First-principles data

tungsten molybdenum silicide (W2MoSi6) [C222, no. 21], (010) plane strained biaxially by -3.6%, remaining dimensions unchanged
functional: PET-OMat-S (machine-learned potential)
E(ε) − E(0): 64.08 meV atom⁻¹
⟨σ_∥⟩ (tension positive): -23.12 GPa

Cs2SnBr3I3 [Fmm2]
functional: r²SCAN
remark: doubtful: it includes the strain energy of another functional's geometry
formation enthalpy: -1.39 eV/atom

α-B2O3 [P3_121, no. 152]
functional: GLLB-SC
remark: doubtful
effective mass of electrons: 1.75 mₑ

titanium germanide (TiGe) [F-43m, no. 216]
functional: PET-OMat-S (machine-learned potential)
average volume per atom: 25.0 Å³/atom